Computed values

Calculations on an Al atom (bonded to 1 H at 1.76 Å and 4 N at 1.93 to 2.00 Å; bonded to the added H; 1.6 Å into the Al0.25Ga0.75N from the interface at the Ga face (0001) of GaN) at interstitial H (charge -1; 2.3 Å into the Al0.25Ga0.75N from the interface at the Ga face (0001) of GaN) in a stack of pseudomorphic Al0.25Ga0.75N on GaN(0001) with HSE06 (remark: one small model of the interface; the alloy is an ordered stand-in) yield a ground-state intrinsic atomic orbital (IAO) charge on the aluminum atom of 1.03 e.
With HSE06, we obtain for an Al atom (bonded to 4 O at 1.71 to 1.83 Å; 3.0 Å from the defect's centre; 5.4 Å into the amorphous Al2O3 from the interface) at an O vacancy (charge 0; 5.2 Å into the amorphous Al2O3 from the interface) in a stack of amorphous Al2O3 film on amorphous SiO2 (remark: one small model of the interface) a ground-state intrinsic atomic orbital (IAO) charge on the aluminum atom of 1.34 e.
Calculations on an added Al atom (bonded to 4 O at 1.74 to 1.84 Å; 1.2 Å into the orthorhombic Hf0.5Zr0.5O2 from the interface) at an O vacancy with 2 Al in place of Hf and Zr beside it (charge -2; 1.0 Å into the orthorhombic Hf0.5Zr0.5O2 from the interface) in a stack of o-phase Hf0.5Zr0.5O2(100) on an amorphous SiO2 layer with HSE06 (remark: one small model of the interface; the alloy is an ordered stand-in) yield a ground-state intrinsic atomic orbital (IAO) charge on the aluminum atom of 1.24 e.
Calculations on an added Al atom (bonded to 4 N at 1.77 to 2.05 Å; 1.4 Å into the amorphous Si3N4 from the interface) at a Si dangling bond (backed by three N) with Al in place of the Si (charge +2; 1.4 Å into the amorphous Si3N4 from the interface) in a stack of SiO2/Si3N4 with HSE06 (remark: one small model of the interface; atoms move off their sites) yield a ground-state intrinsic atomic orbital (IAO) charge on the aluminum atom of 1.17 e.
Calculations on an Al atom (bonded to 5 O at 1.81 to 2.05 Å; 1.8 Å from the defect's centre; 1.7 Å into the amorphous Al2O3 from the interface) at an O vacancy (charge +1; spin moment 1 μB; 0.1 Å into the amorphous Al2O3 from the interface) in a stack of amorphous ZrO2 film on amorphous Al2O3 with HSE06 (remark: one small model of the interface; atoms move off their sites; the defect has rebonded away from its first site) yield a ground-state intrinsic atomic orbital (IAO) charge on the aluminum atom of 1.27 e.
Calculations on an Al atom (bonded to 4 O at 1.77 to 1.96 Å and 1 F at 1.78 Å; bonded to the added F; 3.3 Å into the amorphous Al2O3 from the other interface) at an O vacancy with added 2 F (charge 0; 5.6 Å into the amorphous Al2O3 from the interface) in a stack of amorphous Al2O3 film on amorphous InGaZnO4 with HSE06 (remark: one small model of the interface) yield a ground-state intrinsic atomic orbital (IAO) charge on the aluminum atom of 1.35 e.
Calculations on an Al atom (bonded to 1 H at 1.78 Å, 3 O at 1.83 to 2.17 Å and 1 N at 1.91 Å; 1.9 Å from the defect's centre; 1.1 Å into the amorphous Al2O3 from the interface at the N face (000-1) of Al0.25Ga0.75N) at an O vacancy (charge 0; 1.7 Å into the amorphous Al2O3 from the interface at the N face (000-1) of Al0.25Ga0.75N) in a stack of Al0.25Ga0.75N(0001) with an overlayer of Al2O3 with HSE06 (remark: one small model of the interface; the glass has partly ordered; atoms move off their sites; a bond of the stack has broken) yield a ground-state intrinsic atomic orbital (IAO) charge on the aluminum atom of 1.16 e.
Calculations on an Al atom (bonded to 4 N at 1.79 to 1.90 Å; 1.8 Å from the defect's centre; 1.5 Å into the Al0.25Ga0.75N from the interface at the N face (000-1) of Al0.25Ga0.75N) at an N dangling bond (backed by two Ga and one Al) (charge -1; 1.0 Å into the Al0.25Ga0.75N from the interface at the N face (000-1) of Al0.25Ga0.75N) in a stack of SiO2/Al0.25Ga0.75N stack with interfaces on the polar Al0.25Ga0.75N faces with HSE06 (remark: one small model of the interface) yield a ground-state intrinsic atomic orbital (IAO) charge on the aluminum atom of 1.08 e.